Relaxed structures from a DFT study of a Ge vacancy near the interface of SiO2 on Si0.5Ge0.5(001) strained to Si

They can include metastable forms and reference structures, such as a clean host or a free molecule. Learned potentials proposed many of the starting structures, and made any amorphous part.

A periodic cell (Ge43H6O69Si89), relaxed in HSE06:
207
Lattice="10.8886 0 0 0 10.8886 0 0.5626 0.159 30.5215" pbc="T T T"
O 2.887 8.16 0.143
O 8.378 2.677 0.293
Si 4.445 4.115 0.61
Si 1.714 7.079 0.566
Si 3.948 9.322 0.646
Si 9.124 9.127 0.748
Si 1.326 1.237 0.766
Si 7.29 1.543 0.79
Si 7.517 7.338 0.824
Si 9.441 3.791 0.883
Si 2.843 5.362 1.797
Ge 0.126 8.25 1.898
Ge 5.62 8.228 1.976
Ge 5.729 2.782 2.09
Si 8.339 5.493 2.08
Si 2.806 10.84 2.05
Ge 0.112 2.66 2.227
Si 8.276 10.829 2.155
Ge 4.172 6.729 3.281
Ge 4.212 1.375 3.394
Si 1.591 4.139 3.378
Ge 9.789 6.825 3.442
Si 1.451 9.497 3.423
Si 7.019 4.156 3.524
Si 6.886 9.547 3.518
Ge 9.621 1.276 3.603
Si 2.556 7.846 4.697
Si 2.881 2.791 4.799
Ge 5.522 5.444 4.849
Ge 0.613 5.806 4.846
Si 8.347 8.186 4.81
Si 8.408 2.851 4.907
Ge 0.151 10.777 4.943
Ge 5.453 10.809 4.906
Ge 1.552 1.376 6.223
Ge 6.958 1.387 6.237
Si 9.879 4.276 6.212
Ge 6.981 6.822 6.219
Si 3.976 9.318 6.18
Si 4.042 4.224 6.26
Si 9.757 9.336 6.307
Ge 0.178 2.781 7.644
Ge 5.518 2.821 7.647
Si 8.355 5.427 7.597
Ge 0.426 7.851 7.628
Ge 5.531 8.187 7.612
Si 2.813 10.793 7.606
Si 8.339 10.803 7.643
Si 2.599 5.629 7.679
Ge 4.161 1.331 8.979
Ge 9.632 1.365 9.028
Si 7 4.097 9.012
Ge 9.67 6.773 9.049
Si 1.505 9.47 9.04
Si 6.928 9.534 9.023
Si 1.532 4.09 9.086
Ge 4.158 6.81 9.063
Si 2.889 2.724 10.435
Ge 5.599 5.402 10.437
Si 8.286 8.176 10.381
Ge 11.006 10.829 10.437
Ge 5.55 10.893 10.43
Si 8.293 2.751 10.454
Ge 10.998 5.358 10.493
Si 2.865 8.23 10.487
Ge 1.552 1.334 11.831
Si 4.226 4.055 11.844
Ge 1.534 6.775 11.843
Ge 6.995 6.806 11.846
Si 9.579 9.488 11.799
Ge 6.908 1.401 11.863
Si 9.634 4.043 11.899
Si 4.178 9.586 11.869
Si 2.914 5.401 13.234
Ge 10.947 8.122 13.196
Ge 5.587 8.241 13.192
Si 8.212 10.801 13.165
Ge 11.06 2.703 13.252
Si 8.319 5.408 13.28
Si 2.858 10.889 13.322
Ge 5.553 2.788 13.367
Ge 9.598 1.236 14.499
Si 1.591 4.062 14.625
Ge 4.263 6.842 14.609
Si 1.45 9.444 14.55
Si 7.004 4.147 14.738
Ge 9.626 6.78 14.742
Si 6.91 9.534 14.664
Ge 4.161 1.393 14.82
Si 8.364 2.655 15.946
Si 10.927 10.713 15.862
Si 2.797 8.159 15.951
Ge 11.127 5.381 16.051
Ge 5.808 5.713 16.116
Si 8.251 8.229 16.074
Si 3.008 2.996 16.206
Ge 5.609 10.878 16.168
O 1.062 0.872 16.591
Si 10.07 3.612 17.21
Si 4.22 4.599 17.345
Si 3.972 9.587 17.349
Si 7.31 1.165 17.406
Si 1.82 6.572 17.371
Si 9.423 9.745 17.356
Si 0.79 2.01 17.709
O 2.281 2.658 17.69
Ge 6.937 7.178 17.776
O 3.056 5.63 17.892
O 8.405 10.928 17.893
H 3.054 10.54 18.03
O 5.013 3.969 18.62
H 9.637 4.029 18.555
O 6.806 2.015 18.703
O 1.094 7.201 18.682
O 9.983 8.949 18.676
Si 5.328 8.55 18.893
O 11.206 1.25 19.054
Si 6.319 3.403 19.373
O 7.543 4.475 19.414
Si 10.636 7.668 19.429
O 9.597 6.413 19.471
Si 8.018 6.022 19.652
O 5.917 9.849 19.726
O 4.758 7.528 20.049
Si 10.933 1.256 20.64
O 5.845 3.105 20.871
O 11.066 8.152 20.909
O 9.348 1.191 21.013
O 0.681 2.617 21.196
O 7.755 6.318 21.239
Si 5.646 10.406 21.227
O 0.718 10.79 21.233
O 4.66 0.79 21.3
O 3.267 2.973 21.536
Si 4.726 2.345 21.742
Si 4.579 7.67 21.657
O 7.058 10.877 21.823
O 1.601 4.974 21.941
Si 10.957 9.448 21.868
O 3.06 7.265 22.017
Si 8.607 0.246 22.112
Si 1.794 3.355 22.091
O 4.946 9.2 22.059
O 9.377 9.714 22.122
O 5.548 6.684 22.481
Si 7.041 6.113 22.682
Si 2.344 6.083 22.852
O 7.005 4.557 23.146
O 5.236 2.529 23.267
O 0.813 9.173 23.265
O 8.733 0.935 23.557
O 1.536 2.826 23.591
O 3.482 5.254 23.645
O 7.748 6.964 23.863
O 1.362 6.719 23.958
Si 6.226 3.5 24.104
H 1.976 3.242 24.336
Si 0.688 8.097 24.458
O 10.04 7.793 24.757
O 7.228 2.56 24.948
Si 8.108 1.205 25.01
O 5.357 4.353 25.168
Si 3.944 5.119 25.174
Si 8.617 7.232 25.199
O 7.21 10.811 25.468
O 2.774 4.218 25.849
O 4.082 6.574 25.842
O 1.375 8.671 25.783
O 9.355 1.45 26.006
O 8.79 5.829 26.001
O 7.968 8.361 26.171
O 5.458 8.835 26.251
Si 6.906 9.552 26.45
H 2.848 10.624 26.412
O 0.811 2.662 26.661
Si 4.563 7.662 26.939
Si 2.158 9.452 26.96
Si 10.196 2.236 27.128
Si 2.078 3.541 27.138
O 9.413 3.621 27.465
Si 9.025 5.198 27.472
O 3.258 8.396 27.557
O 3.183 2.603 27.846
O 5.349 4.146 27.912
O 5.421 6.827 28.042
O 6.954 10.152 27.961
O 1.646 4.712 28.146
O 1.11 9.954 28.092
O 5.447 1.44 28.235
O 10.241 6.029 28.177
O 7.65 5.38 28.293
O 10.371 1.193 28.359
Si 4.64 2.81 28.509
Si 6.072 5.444 28.586
Si 6.202 0.232 29.017
Si 0.61 5.526 29.072
Si 11.034 10.789 29.088
O 9.905 9.795 29.703
O 1.452 6.723 29.757
H 7.806 7.188 29.925
O 5.128 10.239 29.852
O 7.272 0.928 29.998
O 4.511 3.097 30.096
O 10.896 4.525 30.173
O 5.84 5.344 30.192
H 2.547 2.285 30.332
O 0.956 0.392 30.392

A periodic cell (Ge43H6O69Si89, net moment 2 μB), relaxed in HSE06:
207
Lattice="10.8886 0 0 0 10.8886 0 0.5626 0.159 30.5215" pbc="T T T"
O 2.892 8.158 0.158
O 8.389 2.678 0.293
Si 4.422 4.149 0.638
Si 1.72 7.081 0.601
Si 3.962 9.318 0.643
Si 1.337 1.253 0.731
Si 7.3 1.543 0.785
Si 7.564 7.33 0.834
Si 9.175 9.107 0.78
Si 9.457 3.784 0.89
Si 2.822 5.391 1.877
Ge 0.167 8.225 1.985
Ge 5.651 8.222 1.955
Si 2.829 10.876 2.013
Ge 5.737 2.801 2.068
Si 8.372 5.49 2.099
Si 8.297 10.822 2.139
Ge 0.125 2.641 2.221
Ge 4.206 6.769 3.31
Ge 4.233 1.388 3.373
Si 1.551 4.12 3.431
Si 1.509 9.554 3.435
Si 7.025 4.156 3.513
Ge 9.821 6.783 3.518
Si 6.908 9.542 3.5
Ge 9.627 1.265 3.59
Si 2.845 8.145 4.735
Si 2.887 2.77 4.79
Ge 5.544 5.447 4.844
Si 8.345 8.176 4.808
Si 8.347 2.783 4.886
Ge 0.164 10.793 4.939
Ge 5.532 10.873 4.876
Ge 0.391 5.526 5.039
Ge 1.553 1.383 6.23
Ge 6.965 1.386 6.242
Si 9.72 4.113 6.247
Si 4.071 4.196 6.223
Ge 6.986 6.819 6.227
Si 4.128 9.474 6.206
Si 9.735 9.367 6.277
Ge 5.521 2.815 7.641
Si 8.313 5.396 7.613
Si 2.602 5.59 7.569
Ge 0.388 7.889 7.551
Ge 5.56 8.198 7.621
Si 2.834 10.829 7.616
Si 8.334 10.804 7.643
Ge 0.144 2.735 7.663
Ge 4.165 1.354 8.994
Si 1.514 4.1 9.035
Si 6.97 4.091 9.031
Ge 4.123 6.807 9.001
Ge 9.68 6.756 9.004
Si 1.514 9.462 8.999
Si 6.944 9.529 9.034
Ge 9.624 1.333 9.053
Si 2.874 2.749 10.416
Ge 5.559 5.408 10.418
Si 8.306 8.162 10.365
Ge 11.012 10.8 10.43
Ge 5.551 10.892 10.427
Si 8.283 2.743 10.456
Ge 11.001 5.361 10.469
Si 2.855 8.216 10.456
Ge 1.549 1.335 11.808
Si 4.205 4.064 11.841
Ge 1.53 6.772 11.83
Ge 6.985 6.802 11.818
Si 9.587 9.467 11.798
Si 4.17 9.577 11.845
Ge 6.903 1.395 11.866
Si 9.633 4.045 11.88
Ge 11.054 2.699 13.233
Si 2.902 5.404 13.234
Ge 10.949 8.11 13.198
Ge 5.583 8.238 13.173
Si 8.213 10.79 13.156
Si 8.309 5.405 13.259
Si 2.854 10.886 13.3
Ge 5.542 2.788 13.356
Ge 9.597 1.232 14.487
Si 1.45 9.443 14.54
Si 1.58 4.058 14.616
Ge 4.261 6.843 14.6
Si 6.999 4.145 14.724
Ge 9.615 6.771 14.732
Si 6.903 9.528 14.652
Ge 4.152 1.387 14.808
Si 8.359 2.65 15.931
Si 2.797 8.161 15.945
Si 10.923 10.709 15.852
Ge 11.115 5.372 16.044
Ge 5.805 5.71 16.106
Si 8.241 8.222 16.064
Si 2.999 2.99 16.195
Ge 5.604 10.874 16.157
O 1.056 0.863 16.591
Si 10.061 3.603 17.204
Si 4.215 4.593 17.332
Si 3.971 9.586 17.349
Si 9.416 9.739 17.341
Si 7.304 1.162 17.393
Si 1.814 6.568 17.358
Si 0.783 2.004 17.705
O 2.273 2.656 17.68
Ge 6.931 7.173 17.772
O 3.049 5.625 17.877
O 8.4 10.924 17.878
H 3.053 10.541 18.026
H 9.62 4.017 18.546
O 5.007 3.966 18.608
O 6.802 2.013 18.691
O 1.088 7.196 18.669
O 9.976 8.943 18.661
Si 5.329 8.549 18.894
O 11.206 1.249 19.054
Si 6.312 3.4 19.364
O 7.535 4.472 19.41
Si 10.63 7.663 19.417
O 9.591 6.408 19.462
Si 8.012 6.018 19.651
O 5.923 9.846 19.727
O 4.762 7.527 20.051
Si 10.93 1.253 20.64
O 5.838 3.102 20.862
O 11.059 8.15 20.896
O 9.343 1.19 21.008
O 0.677 2.613 21.2
O 7.756 6.312 21.24
Si 5.646 10.407 21.226
O 0.71 10.785 21.233
O 4.656 0.787 21.291
O 3.263 2.967 21.537
Si 4.722 2.341 21.738
Si 4.583 7.671 21.659
O 7.053 10.887 21.829
O 1.605 4.97 21.939
Si 10.945 9.441 21.861
O 3.064 7.262 22.018
Si 8.605 0.247 22.111
Si 1.791 3.351 22.093
O 4.945 9.202 22.058
O 9.365 9.709 22.111
O 5.556 6.692 22.488
Si 7.045 6.111 22.686
Si 2.349 6.078 22.851
O 6.998 4.555 23.146
O 5.236 2.523 23.262
O 0.793 9.159 23.259
O 8.748 0.933 23.556
O 1.532 2.825 23.594
O 3.488 5.251 23.645
O 7.761 6.951 23.871
O 1.363 6.711 23.954
Si 6.222 3.494 24.103
H 1.976 3.238 24.338
Si 0.688 8.087 24.456
O 10.049 7.771 24.785
O 7.232 2.558 24.939
Si 8.116 1.206 25.007
O 5.35 4.337 25.174
Si 3.943 5.114 25.177
Si 8.617 7.223 25.217
O 7.215 10.811 25.453
O 2.765 4.22 25.848
O 4.09 6.567 25.845
O 1.395 8.672 25.765
O 9.354 1.456 26.014
O 8.772 5.826 26.034
O 7.968 8.365 26.173
O 5.459 8.839 26.238
Si 6.905 9.559 26.441
H 2.863 10.625 26.404
O 0.801 2.672 26.688
Si 4.57 7.665 26.933
Si 2.17 9.453 26.947
Si 10.188 2.233 27.149
Si 2.071 3.556 27.147
O 9.401 3.615 27.493
Si 9.016 5.195 27.505
O 3.264 8.396 27.552
O 3.177 2.621 27.855
O 5.342 4.164 27.934
O 6.947 10.175 27.945
O 5.436 6.845 28.04
O 1.652 4.743 28.144
O 1.113 9.951 28.07
O 10.234 6.028 28.204
O 5.435 1.465 28.274
O 7.645 5.374 28.336
O 10.362 1.172 28.367
Si 4.624 2.835 28.536
Si 6.063 5.462 28.609
Si 6.201 0.24 29.018
Si 0.614 5.533 29.09
Si 11.048 10.77 29.087
O 9.954 9.752 29.726
O 1.447 6.724 29.797
O 5.136 10.227 29.841
H 7.876 7.178 29.932
O 7.283 0.922 29.997
O 4.468 3.143 30.117
O 10.914 4.509 30.177
O 5.796 5.388 30.212
H 2.488 2.329 30.28
O 0.986 0.373 30.378

A periodic cell (Ge43H6O69Si89, charge -1, net moment 1 μB), relaxed in HSE06:
207
Lattice="10.8886 0 0 0 10.8886 0 0.5626 0.159 30.5215" pbc="T T T"
O 2.886 8.158 0.154
O 8.371 2.667 0.286
Si 4.432 4.136 0.638
Si 1.716 7.078 0.604
Si 3.952 9.319 0.657
Si 1.333 1.242 0.754
Si 7.288 1.536 0.804
Si 7.535 7.336 0.828
Si 9.154 9.11 0.779
Si 9.436 3.776 0.89
Si 2.83 5.371 1.852
Ge 0.144 8.229 1.965
Ge 5.633 8.22 1.974
Si 2.814 10.858 2.041
Ge 5.726 2.788 2.091
Si 8.346 5.489 2.081
Ge 0.109 2.638 2.22
Si 8.286 10.819 2.159
Ge 4.171 6.771 3.31
Ge 4.217 1.382 3.401
Si 1.529 4.137 3.404
Si 1.507 9.505 3.446
Si 7.019 4.154 3.525
Ge 9.812 6.759 3.485
Si 6.897 9.54 3.522
Ge 9.619 1.266 3.609
Si 2.865 2.799 4.791
Ge 5.523 5.454 4.843
Si 2.635 7.926 4.782
Si 8.361 8.164 4.806
Si 8.38 2.822 4.912
Ge 0.168 10.774 4.939
Ge 5.486 10.834 4.908
Ge 0.586 5.738 4.98
Ge 1.551 1.384 6.23
Ge 6.96 1.39 6.234
Si 9.82 4.222 6.181
Si 4.017 4.252 6.244
Ge 6.983 6.821 6.226
Si 4.027 9.377 6.163
Si 9.779 9.319 6.295
Ge 0.153 2.781 7.637
Ge 5.505 2.839 7.628
Si 8.348 5.406 7.59
Si 2.541 5.691 7.634
Ge 0.479 7.825 7.614
Ge 5.536 8.202 7.607
Si 2.828 10.806 7.604
Si 8.35 10.795 7.632
Ge 4.161 1.351 8.975
Ge 9.634 1.356 9.028
Si 6.986 4.102 9.01
Ge 4.142 6.815 9.039
Ge 9.68 6.77 9.021
Si 1.514 9.475 9.031
Si 6.937 9.533 9.018
Si 1.521 4.11 9.054
Si 2.879 2.746 10.415
Si 8.286 2.75 10.442
Ge 5.584 5.412 10.423
Si 8.297 8.17 10.366
Ge 11.011 10.826 10.432
Ge 5.553 10.9 10.416
Ge 10.993 5.36 10.482
Si 2.87 8.236 10.48
Ge 1.552 1.344 11.817
Si 4.216 4.065 11.835
Ge 1.532 6.778 11.831
Ge 6.994 6.808 11.83
Si 9.583 9.483 11.792
Ge 6.907 1.401 11.857
Si 9.629 4.044 11.887
Si 4.181 9.595 11.859
Ge 11.058 2.707 13.241
Si 2.907 5.406 13.229
Ge 10.949 8.122 13.191
Ge 5.589 8.245 13.18
Si 8.213 10.799 13.157
Si 8.315 5.41 13.268
Si 2.857 10.896 13.31
Ge 5.548 2.792 13.354
Ge 9.6 1.237 14.491
Si 1.452 9.448 14.542
Si 1.585 4.066 14.619
Ge 4.261 6.849 14.599
Si 7.001 4.146 14.726
Ge 9.624 6.78 14.732
Si 6.908 9.535 14.656
Ge 4.158 1.397 14.813
Si 8.361 2.654 15.936
Si 2.796 8.163 15.947
Si 10.925 10.713 15.854
Ge 11.122 5.382 16.048
Ge 5.804 5.712 16.105
Si 8.248 8.227 16.066
Si 3.003 2.998 16.198
Ge 5.608 10.881 16.161
O 1.06 0.862 16.601
Si 10.065 3.611 17.203
Si 4.217 4.601 17.336
Si 3.974 9.589 17.347
Si 9.419 9.744 17.344
Si 7.309 1.165 17.397
Si 1.819 6.572 17.363
Si 0.786 2.011 17.704
O 2.277 2.66 17.686
Ge 6.934 7.175 17.768
O 3.055 5.632 17.891
O 8.404 10.928 17.89
H 3.061 10.537 18.041
O 5.009 3.97 18.614
H 9.633 4.019 18.552
O 6.806 2.014 18.7
O 1.093 7.2 18.68
O 9.979 8.949 18.67
Si 5.33 8.546 18.887
O 11.207 1.26 19.058
Si 6.315 3.402 19.364
O 7.538 4.474 19.417
Si 10.632 7.666 19.419
O 9.593 6.412 19.469
Si 8.012 6.023 19.648
O 5.926 9.841 19.729
O 4.76 7.527 20.051
Si 10.93 1.256 20.639
O 5.839 3.103 20.864
O 11.059 8.149 20.903
O 9.344 1.191 21.013
O 0.676 2.611 21.212
O 7.756 6.314 21.241
Si 5.648 10.402 21.224
O 0.711 10.787 21.231
O 4.659 0.784 21.293
O 3.264 2.962 21.539
Si 4.726 2.339 21.737
Si 4.583 7.669 21.656
O 7.054 10.882 21.829
O 1.608 4.969 21.934
Si 10.949 9.443 21.862
O 3.063 7.263 22.019
Si 8.605 0.247 22.114
Si 1.795 3.351 22.097
O 4.947 9.199 22.061
O 9.37 9.712 22.117
O 5.551 6.685 22.484
Si 7.043 6.11 22.685
Si 2.345 6.079 22.85
O 7 4.553 23.147
O 5.239 2.52 23.262
O 0.803 9.167 23.258
O 8.739 0.934 23.558
O 1.54 2.834 23.601
O 3.481 5.253 23.648
O 1.349 6.71 23.943
O 7.753 6.954 23.87
Si 6.223 3.493 24.104
H 1.975 3.252 24.348
Si 0.685 8.09 24.452
O 10.039 7.791 24.765
O 7.229 2.555 24.944
Si 8.114 1.204 25.013
O 5.347 4.339 25.167
Si 3.94 5.116 25.18
Si 8.616 7.228 25.212
O 7.215 10.808 25.462
O 4.092 6.572 25.839
O 1.395 8.66 25.763
O 2.762 4.224 25.851
O 9.361 1.455 26.005
O 8.79 5.827 26.016
O 7.966 8.363 26.173
O 5.458 8.836 26.246
H 2.854 10.614 26.409
Si 6.905 9.556 26.454
O 0.809 2.666 26.68
Si 4.569 7.66 26.941
Si 2.16 9.443 26.954
Si 10.195 2.232 27.145
Si 2.077 3.549 27.153
O 9.406 3.616 27.472
Si 9.028 5.197 27.491
O 3.259 8.388 27.552
O 3.19 2.612 27.843
O 5.354 4.153 27.92
O 5.432 6.831 28.038
O 6.95 10.165 27.956
O 1.09 9.939 28.06
O 1.653 4.726 28.154
O 10.249 6.026 28.183
O 5.444 1.451 28.257
O 7.651 5.38 28.306
O 10.364 1.174 28.359
Si 4.638 2.823 28.529
Si 6.072 5.449 28.605
Si 6.195 0.231 29.031
Si 0.613 5.526 29.095
Si 11.041 10.771 29.09
O 9.93 9.774 29.723
O 1.448 6.717 29.788
O 5.119 10.223 29.84
H 7.829 7.213 29.921
O 7.27 0.915 30.009
O 4.492 3.127 30.107
O 10.886 4.503 30.164
O 5.824 5.362 30.203
H 2.516 2.317 30.32
O 1.004 0.374 30.357

A periodic cell (Ge43H6O69Si89, charge -1, net moment 1 μB), relaxed in HSE06:
207
Lattice="10.8886 0 0 0 10.8886 0 0.5626 0.159 30.5215" pbc="T T T"
H 2.369 1.81 0.072
O 2.931 8.084 0.167
O 8.419 2.638 0.312
Si 4.435 4.176 0.667
Si 1.754 7.032 0.663
Si 3.994 9.229 0.711
Si 7.327 1.503 0.802
Si 1.441 1.034 0.884
Si 9.526 3.712 0.901
Si 7.668 7.264 0.921
Si 9.247 9.075 0.869
Ge 5.737 2.756 2.047
Si 2.858 5.376 1.957
Ge 5.711 8.152 1.984
Ge 0.239 8.168 2.097
Ge 0.203 2.56 2.206
Si 8.497 5.421 2.173
Si 2.826 10.61 2.231
Si 8.328 10.796 2.174
Ge 4.247 1.311 3.359
Ge 4.242 6.763 3.393
Si 1.564 4.058 3.459
Si 7.077 4.08 3.49
Si 6.944 9.501 3.521
Ge 9.696 1.213 3.599
Ge 9.923 6.713 3.652
Si 1.583 9.286 3.732
Si 2.929 2.712 4.772
Ge 5.62 5.382 4.814
Si 8.374 8.147 4.841
Si 8.365 2.712 4.877
Ge 5.558 10.848 4.881
Ge 0.194 10.741 4.99
Si 2.901 7.835 5.137
Ge 0.486 5.393 5.199
Ge 1.563 1.381 6.241
Ge 6.928 1.41 6.248
Si 4.08 4.198 6.159
Ge 6.981 6.808 6.236
Si 4.175 9.48 6.241
Si 9.684 4.048 6.254
Si 9.639 9.451 6.321
Si 2.457 5.841 6.966
Ge 5.489 2.859 7.616
Si 8.307 5.389 7.609
Ge 0.23 8.066 7.624
Si 2.85 10.844 7.625
Ge 0.153 2.742 7.677
Ge 5.592 8.217 7.654
Si 8.274 10.876 7.662
Si 1.555 4.284 8.81
Ge 3.993 6.806 8.816
Ge 4.144 1.407 8.989
Si 6.932 4.124 9.023
Ge 9.626 6.779 9.018
Si 1.487 9.535 9.024
Ge 9.606 1.371 9.063
Si 6.934 9.573 9.059
Si 2.822 2.881 10.299
Ge 5.464 5.474 10.322
Si 8.256 2.788 10.444
Ge 11.029 5.384 10.388
Si 2.843 8.224 10.392
Si 8.278 8.198 10.378
Ge 5.519 10.937 10.422
Ge 10.989 10.858 10.45
Ge 1.537 1.44 11.749
Si 4.17 4.112 11.787
Si 9.63 4.102 11.828
Ge 1.513 6.805 11.789
Ge 6.912 6.835 11.771
Si 9.574 9.497 11.8
Si 4.129 9.605 11.806
Ge 6.886 1.428 11.855
Ge 5.545 8.282 13.146
Si 8.194 10.822 13.147
Ge 11.031 2.758 13.202
Si 2.879 5.443 13.201
Si 8.277 5.45 13.2
Ge 10.942 8.137 13.178
Si 2.823 10.948 13.242
Ge 5.507 2.833 13.312
Ge 9.586 1.276 14.459
Si 1.434 9.497 14.505
Si 1.556 4.104 14.592
Ge 4.231 6.884 14.575
Si 6.872 9.56 14.631
Si 6.978 4.181 14.675
Ge 9.582 6.805 14.694
Ge 4.123 1.426 14.775
Si 10.899 10.743 15.826
Si 8.331 2.688 15.895
Si 2.775 8.211 15.92
Ge 11.083 5.412 16.016
Si 8.209 8.248 16.039
Ge 5.781 5.738 16.07
Ge 5.573 10.913 16.132
Si 2.967 3.025 16.172
O 1.027 0.875 16.604
Si 10.032 3.639 17.174
Si 4.19 4.628 17.301
Si 1.788 6.607 17.322
Si 3.955 9.617 17.341
Si 9.385 9.768 17.308
Si 7.28 1.199 17.359
Si 0.75 2.039 17.691
O 2.24 2.693 17.661
O 3.028 5.667 17.844
Ge 6.907 7.192 17.752
O 8.376 10.961 17.851
H 3.042 10.566 18.035
H 9.591 4.05 18.518
O 4.983 4.008 18.586
O 1.064 7.227 18.644
O 9.949 8.976 18.635
O 6.778 2.048 18.664
Si 5.316 8.567 18.88
O 11.169 1.305 19.055
Si 6.284 3.432 19.338
O 7.51 4.499 19.409
Si 10.606 7.696 19.386
O 9.568 6.441 19.45
Si 7.989 6.046 19.642
O 5.923 9.855 19.726
O 4.757 7.545 20.05
Si 10.901 1.285 20.638
O 5.805 3.125 20.836
O 11.043 8.178 20.867
O 9.319 1.22 21.03
O 0.652 2.635 21.215
O 7.752 6.325 21.243
Si 5.637 10.42 21.218
O 0.684 10.811 21.219
O 4.643 0.798 21.273
O 3.242 2.967 21.546
Si 4.709 2.351 21.722
Si 4.583 7.685 21.657
Si 10.925 9.46 21.838
O 7.033 10.91 21.839
O 1.601 4.985 21.93
O 3.065 7.274 22.021
Si 8.587 0.259 22.122
Si 1.775 3.366 22.099
O 4.936 9.218 22.058
O 9.344 9.72 22.093
O 5.557 6.711 22.494
Si 7.045 6.121 22.691
Si 2.34 6.092 22.847
O 6.989 4.561 23.146
O 5.239 2.522 23.242
O 0.773 9.173 23.235
O 8.737 0.91 23.583
O 1.512 2.854 23.604
O 3.47 5.26 23.648
O 1.336 6.724 23.933
O 7.766 6.943 23.888
Si 6.216 3.491 24.096
H 1.957 3.266 24.35
Si 0.678 8.108 24.441
O 10.04 7.809 24.798
O 7.223 2.553 24.936
Si 8.106 1.201 25.032
O 5.332 4.323 25.164
Si 3.925 5.101 25.178
Si 8.619 7.23 25.236
O 7.201 10.813 25.494
O 1.423 8.69 25.727
O 2.747 4.197 25.837
O 4.074 6.548 25.856
O 9.342 1.46 26.037
O 8.809 5.835 26.051
O 7.951 8.363 26.192
O 5.441 8.819 26.229
H 2.876 10.625 26.437
Si 6.878 9.549 26.467
O 0.795 2.659 26.729
Si 4.558 7.648 26.94
Si 2.168 9.446 26.946
Si 10.18 2.217 27.189
Si 2.071 3.55 27.159
O 9.398 3.609 27.516
Si 9.035 5.196 27.527
O 3.251 8.379 27.553
O 3.187 2.621 27.855
O 5.375 4.154 27.938
O 5.434 6.836 28.04
O 1.079 9.921 28.042
O 6.879 10.146 27.977
O 1.677 4.761 28.136
O 10.256 6.017 28.232
O 7.656 5.396 28.336
O 10.347 1.134 28.39
O 5.424 1.468 28.36
Si 4.621 2.853 28.562
Si 6.075 5.461 28.624
Si 6.181 0.221 29.082
Si 0.636 5.509 29.118
Si 11.072 10.745 29.111
O 10.024 9.718 29.806
O 1.451 6.683 29.864
O 5.117 10.238 29.936
O 7.324 0.87 30.008
H 8.017 7.099 30.015
O 4.408 3.243 30.11
O 10.94 4.432 30.15
O 5.821 5.402 30.225
O 1.087 0.375 30.326
